DFT results

1T-SnSe2 (P-3m1), sheet, 3 layers / HSE / calculated lowest direct bandgap 1.556 eV; vs expt.: bulk SnSe2 (CdI2 type, P-3m1): smallest direct gap 1.62 eV (single crystal, 300 K, forbidden direct transitions, optical absorption edge)
gallium monoarsenide / HSE06@PBE / calculated lowest direct bandgap 0.844 eV; vs expt.: band gap 1.42 eV (300 K)
KI (Fm-3m), (001) surface, 17.5 Å film / DFT-LDA / calculated lowest direct bandgap 3.773 eV; vs expt.: bulk KI (Fm-3m): band gap 6.3 eV
diniobium pentoxide (Pmmn), (100) face, film 9.5 angstroms in thickness / PBE0@PBE / calculated lowest direct bandgap 4.870 eV; vs expt.: bulk Nb2O5 (orthorhombic, Pbam): band gap 3.5 eV
monoclinic indium(II) selenide (C2/m), 2D slab, N = 3 layers / HSE06@PBE / calculated lowest direct bandgap 2.164 eV; vs expt.: bulk InSe (hexagonal layered): smallest direct gap 1.4 eV
ordered Si0.5Ge0.5 (P-6m2), (11-20) face, H-capped slab of thickness 9.8 Å / GGA-PBE / calculated lowest direct bandgap 1.772 eV
carborundum (P6_3/mmc), (10-10) face, film 5.0 angstroms in thickness / GGA-PBE (remark: doubtful: the gap is so narrow that the bands may be crossed or inverted) / calculated lowest direct bandgap 0.492 eV; vs expt.: bulk SiC (cubic, F-43m): smallest direct gap 6.0 eV (300 K)
α-quartz GeO2 (P3221), (0001) surface, 7.6 Å film / PBE0@PBE / calculated lowest direct bandgap 5.463 eV; vs expt.: bulk GeO2 (hexagonal, quartz type, P3121): band gap 6.6 eV